First-principles data

At the LAK on r2SCAN geometries level, an O atom (bonded to 2 In and 1 Ga; 3.24 Å from the defect) at interstitial H (charge -1; as H on metal; nearest metals Ga at 1.8 Å, Zn at 1.9 Å, In at 2.0 Å, Ga at 3.3 Å and Zn at 3.7 Å) in amorphous In-Ga-Zn-O (In:Ga:Zn = 2:2:1) (remark: such values missed their lab check; a learned potential made the glass; usually not the lowest form at this charge) shows a quadrupole coupling C_Q of ¹⁷O of 4.58 MHz.
According to LAK on r2SCAN geometries, an O atom (neighbours Ga at 1.96 Å (which has 5 O), In at 2.19 Å (6 O), In at 2.19 Å (5 O), In at 2.32 Å (7 O); 3.99 Å from the defect) at an O vacancy holding one H (charge -1; as H on metal; the missing O was bonded to 3 In and 1 Zn; nearest metals Ga at 1.7 Å, In at 1.7 Å, In at 2.5 Å, In at 2.9 Å and Zn at 3.2 Å) in amorphous In-Ga-Zn oxide (In:Ga:Zn = 4:1:1) (remark: such values missed their lab check; a learned potential made the glass; metals trap two of the electrons, and in HSE06 such forms are almost never as stable as charge +1; the sign means little, as η is near 1) has a quadrupole coupling C_Q of ¹⁷O of -2.32 MHz and a field-gradient asymmetry η of 0.77.
According to LAK on r2SCAN geometries, an O atom (neighbours Ga at 1.84 Å (which has 4 O), In at 2.09 Å (6 O), In at 2.13 Å (5 O); 2.52 Å from the defect) at an O vacancy holding one H (charge +1; as H on metal; the missing O was bonded to 1 In and 2 Ga; nearest metals Ga at 1.7 Å, In at 2.2 Å, Ga at 2.4 Å, Ga at 2.7 Å and Ga at 3.5 Å) in amorphous In-Ga oxide (In:Ga = 3:1) (remark: such values missed their lab check; a learned potential made the glass) has a quadrupole coupling C_Q of ¹⁷O of 4.62 MHz and a field-gradient asymmetry η of 0.42.
According to r2SCAN meta-GGA, an O atom (bonded to 1 In, 1 Ga and 2 Zn; 2.86 Å from the defect) at interstitial H (charge -1; as a hydroxyl; nearest metals In at 2.6 Å, In at 2.7 Å, Ga at 2.8 Å, In at 2.8 Å and In at 3.0 Å) in a-InGaZnO4 obtained at a quenching rate of 270 K ps⁻¹ (remark: such values missed their lab check; a learned potential made the glass; metals trap two of the electrons, and in HSE06 such forms are almost never as stable as charge +1; includes a lasting rearrangement of the glass) has a quadrupole coupling C_Q of ¹⁷O of -3.19 MHz and a field-gradient asymmetry η of 0.44.
According to HSE06 on r2SCAN geometries, an O atom (neighbours Ga at 1.81 Å (which has 4 O), Zn at 1.90 Å (5 O), In at 2.23 Å (6 O); 3.4 Å from the defect) at an O vacancy (charge 0; the missing O was bonded to 2 In and 1 Ga; nearest metals In at 1.7 Å, In at 2.3 Å, Ga at 2.4 Å, Ga at 3.1 Å and Zn at 3.5 Å) in amorphous In-Ga-Zn oxide (In:Ga:Zn = 3:1:2) (remark: such values missed their lab check; a learned potential made the glass; it may ionize in a larger cell) has a quadrupole coupling C_Q of ¹⁷O of 4.40 MHz and a field-gradient asymmetry η of 0.35.
At the LAK on r2SCAN geometries level, an O atom (bonded to 1 In and 2 Ga; 2.74 Å from the defect) at an O vacancy holding two H (charge +2; as one H on metal and a hydroxyl; the missing O was bonded to 1 In, 2 Ga and 1 Zn; nearest metals Zn at 1.8 Å, In at 2.0 Å, Ga at 2.4 Å, Ga at 2.8 Å and Ga at 3.2 Å) in amorphous In-Ga-Zn-O (In:Ga:Zn = 1:2:1) (remark: such values missed their lab check; a learned potential made the glass; includes a lasting rearrangement of the glass) shows a quadrupole coupling C_Q of ¹⁷O of 4.65 MHz.
According to HSE06 on r2SCAN geometries, an O atom (bonded to 2 Ga and 1 Zn; 3.54 Å from the defect) at an O vacancy (charge +2; the missing O was bonded to 1 Ga and 2 Zn; nearest metals Zn at 2.1 Å, Ga at 2.5 Å, Zn at 2.5 Å, Ga at 2.6 Å and Ga at 3.7 Å) in amorphous Ga-Zn-O with Ga:Zn = 1:2 (remark: such values missed their lab check; a learned potential made the glass) has a quadrupole coupling C_Q of ¹⁷O of 5.06 MHz.
According to HSE06 on r2SCAN geometries, an O atom (bonded to 4 In; 3.10 Å from the defect) at interstitial H (charge -1; as a hydroxyl; nearest metals Zn at 2.3 Å, Zn at 2.5 Å, Zn at 2.7 Å, In at 2.7 Å and In at 2.8 Å) in amorphous In-Ga-Zn-O (In:Ga:Zn = 4:2:3) (remark: such values missed their lab check; a learned potential made the glass; it may ionize in a larger cell; metals trap two of the electrons, and in HSE06 such forms are almost never as stable as charge +1) has a quadrupole coupling C_Q of ¹⁷O of -2.29 MHz.
According to LAK on r2SCAN geometries, an O atom (bonded to 3 Ga; 2.67 Å from the defect) at an O vacancy holding two H (charge 0; as two H on metals; the missing O was bonded to 3 Ga; nearest metals Ga at 1.6 Å, Ga at 1.8 Å, Ga at 2.7 Å, Ga at 2.8 Å and Ga at 3.4 Å) in amorphous Ga2O3 (remark: such values missed their lab check; a learned potential made the glass) has a quadrupole coupling C_Q of ¹⁷O of 4.31 MHz.
According to r2SCAN meta-GGA, an O atom (bonded to 2 In and 2 Ga at 1.86 to 2.53 Å) in amorphous In-Ga-O with In:Ga = 1:1 (quenched, defect-free, sample ID 4) (remark: such values missed their lab check; a learned potential made the glass) has a quadrupole coupling C_Q of ¹⁷O of 3.99 MHz and a field-gradient asymmetry η of 0.42.
According to HSE06 on r2SCAN geometries, an O atom (bonded to 4 In at 2.08 to 2.24 Å) in amorphous In-Ga-Zn-O (In:Ga:Zn = 10:1:1) (quenched, defect-free, sample ID 4) (remark: such values missed their lab check; a learned potential made the glass) has a quadrupole coupling C_Q of ¹⁷O of -3.50 MHz.
At the r2SCAN meta-GGA level, an O atom (bonded to 1 In and 3 Zn; 2.85 Å from the defect) at interstitial H (charge -1; as H on metal; nearest metals Zn at 1.6 Å, In at 1.9 Å, Zn at 2.4 Å, Zn at 2.7 Å and In at 2.8 Å) in amorphous In-Zn-O with In:Zn = 1:1 (remark: such values missed their lab check; a learned potential made the glass; usually not the lowest form at this charge) shows a quadrupole coupling C_Q of ¹⁷O of 2.57 MHz and a field-gradient asymmetry η of 0.63.